{"formula": "TaVS5", "sg": "P2/m, No. 10", "xc": "GGA-PBEsol", "shortest distance from V to its first shell of neighbours [Å]": 2.190, "longest distance from V to its first shell of neighbours [Å]": 2.665}
{"formula": "Ti3VC2N2", "sg": "Cm, No. 8", "xc": "GGA-PBEsol", "shortest distance from V to its first shell of neighbours [Å]": 2.037, "longest distance from V to its first shell of neighbours [Å]": 2.137}
{"formula": "TaNbV2O10", "sg": "Pm, No. 6", "case": "+2.4% equibiaxial strain in (100), other strain components zero", "xc": "r²SCAN", "remark": "doubtful: two programs disagree under PBEsol", "shortest distance from V to its first shell of neighbours [Å]": 1.589}
{"formula": "Ti3VO8", "sg": "Cm, No. 8", "xc": "GGA-PBE", "shortest distance from V to its first shell of neighbours [Å]": 1.666, "longest distance from V to its first shell of neighbours [Å]": 1.666}
{"formula": "VOF3", "sg": "P2_1/c, No. 14", "xc": "PBE+D3(BJ)", "shortest distance from V to its first shell of neighbours [Å]": 1.572, "longest distance from V to its first shell of neighbours [Å]": 1.881}
{"formula": "TiVO4", "sg": "Pc, No. 7", "xc": "GGA-PBE", "shortest distance from V to its first shell of neighbours [Å]": 1.844, "longest distance from V to its first shell of neighbours [Å]": 2.040}
{"formula": "V3Se4", "sg": "C2/m, No. 12", "xc": "GGA-PBEsol", "shortest distance from V to its first shell of neighbours [Å]": 2.417, "longest distance from V to its first shell of neighbours [Å]": 2.796}